distorted cubic TaN(100) without adsorbates, Mo atom (in Cl4MoO; bonded to O and 4 Cl, and to N and 2 Ta of the surface) of reacted MoOCl4 (split into Cl4Mo (on N and Ta) and O (on Ta)), 0.65 nm⁻² coverage
functional: r2SCAN on r2SCAN+rVV10 geometries
remark: the thin slab distorts; the surface is metastable, as it has a lower form; other products may be lower
Bader atomic charge q(Mo) in the electronic ground state: 1.38 e
Bader atomic charge q(Mo) in the core-hole final state, hole charge counted: 1.02 e
Bader electrons gained by the adsorbate upon core-hole creation (overestimates the charge transfer): 1.17